Simulation summary

tetragonal LaNiIrGe2 (I-4m2) by r2SCAN -> 5d-projected electron count per Ir site in the occupied bands 8.1, centre of gravity of the occupied Ir 5d states with respect to the Fermi energy -3.25 eV, 4s-projected electron count per Ge site in the occupied bands 1.4, centre of gravity of the occupied Ge 4s states with respect to the Fermi energy -9.43 eV, 4p-projected electron count per Ge site in the occupied bands 2.9, centre of gravity of the occupied Ge 4p states with respect to the Fermi energy -3.72 eV
rhombohedral Y8GaGe3Se4 (R-3m) by r2SCAN+rVV10 -> 4d-projected electron count per Y site in the occupied bands 2.0, centre of gravity of the occupied Y 4d states with respect to the Fermi energy -2.58 eV, 4s-projected electron count per Ga site in the occupied bands 1.2, centre of gravity of the occupied Ga 4s states with respect to the Fermi energy -5.93 eV, 4p-projected electron count per Ga site in the occupied bands 2.4, centre of gravity of the occupied Ga 4p states with respect to the Fermi energy -0.99 eV
rhombohedral Mg2NiCr3S8 (R-3m) by r2SCAN -> 3d-projected electron count per Ni site in the occupied bands 8.5, centre of gravity of the occupied Ni 3d states with respect to the Fermi energy -2.58 eV, 3d-projected electron count per Cr site in the occupied bands 4.7, centre of gravity of the occupied Cr 3d states with respect to the Fermi energy -2.29 eV, 3p-projected electron count per S site in the occupied bands 4.9, centre of gravity of the occupied S 3p states with respect to the Fermi energy -3.14 eV
ZrRu2RhB (P4/mmm) by r2SCAN -> 4d-projected electron count per Zr site in the occupied bands 2.7, centre of gravity of the occupied Zr 4d states with respect to the Fermi energy -2.72 eV, 4d-projected electron count per Ru site in the occupied bands 7.3, centre of gravity of the occupied Ru 4d states with respect to the Fermi energy -2.66 eV, 4d-projected electron count per Rh site in the occupied bands 8.2, centre of gravity of the occupied Rh 4d states with respect to the Fermi energy -3.31 eV
Zn4GaAl4 (I4/mmm) by r2SCAN -> 3d-projected electron count per Zn site in the occupied bands 10, centre of gravity of the occupied Zn 3d states with respect to the Fermi energy -7.94 eV, 4s-projected electron count per Ga site in the occupied bands 1.2, centre of gravity of the occupied Ga 4s states with respect to the Fermi energy -6.06 eV, 4p-projected electron count per Ga site in the occupied bands 2.3, centre of gravity of the occupied Ga 4p states with respect to the Fermi energy -4.69 eV
orthorhombic Sc2PdPt2Zn (Ibam) by r2SCAN -> 3d-projected electron count per Zn site in the occupied bands 10, centre of gravity of the occupied Zn 3d states with respect to the Fermi energy -7.59 eV
monoclinic K2MoAs2O9 (P2_1/c) by r2SCAN -> 3p-projected electron count per K site in the occupied bands 6.0, centroid of the occupied K 3p PDOS (E_VBM = 0) -10.57 eV, 4d-projected electron count per Mo site in the occupied bands 3.4, centroid of the occupied Mo 4d PDOS (E_VBM = 0) -3.94 eV, 4s-projected electron count per As site in the occupied bands 0.5, centroid of the occupied As 4s PDOS (E_VBM = 0) -8.20 eV
monoclinic SrGeS3 (C2/m) by r2SCAN+rVV10 -> 4s-projected electron count per Ge site in the occupied bands 1.2, centroid of the occupied Ge 4s PDOS (E_VBM = 0) -10.07 eV, 4p-projected electron count per Ge site in the occupied bands 2.2, 3p-projected electron count per S site in the occupied bands 4.9, centroid of the occupied S 3p PDOS (E_VBM = 0) -2.12 eV
tetragonal Ti2NiZn2 (P4/nmm) by r2SCAN -> 3d-projected electron count per Ti site in the occupied bands 3.1, centre of gravity of the occupied Ti 3d states with respect to the Fermi energy -1.54 eV, 3d-projected electron count per Ni site in the occupied bands 8.9, centre of gravity of the occupied Ni 3d states with respect to the Fermi energy -2.17 eV, 3d-projected electron count per Zn site in the occupied bands 9.9, centre of gravity of the occupied Zn 3d states with respect to the Fermi energy -7.48 eV
triclinic TeSe3O (P1) by r2SCAN+rVV10 -> 2p-projected electron count per O site in the occupied bands 4.8, centroid of the occupied O 2p PDOS (E_VBM = 0) -4.15 eV
monoclinic Ba2Sr3CaMg2Si4O16 (Pm) by r2SCAN -> 5p-projected electron count per Ba site in the occupied bands 5.9, centroid of the occupied Ba 5p PDOS (E_VBM = 0) -10.14 eV, 3p-projected electron count per Si site in the occupied bands 0.9, centroid of the occupied Si 3p PDOS (E_VBM = 0) -3.55 eV, 2p-projected electron count per O site in the occupied bands 5.3, centroid of the occupied O 2p PDOS (E_VBM = 0) -2.06 eV
monoclinic LuAsP4 (P2_1/m) by r2SCAN -> 5d-projected electron count per Lu site in the occupied bands 2.0, centroid of the occupied Lu 5d PDOS (E_VBM = 0) -2.82 eV, 4f-projected electron count per Lu site in the occupied bands 14, centroid of the occupied Lu 4f PDOS (E_VBM = 0) -4.65 eV, 4s-projected electron count per As site in the occupied bands 1.6, centroid of the occupied As 4s PDOS (E_VBM = 0) -10.35 eV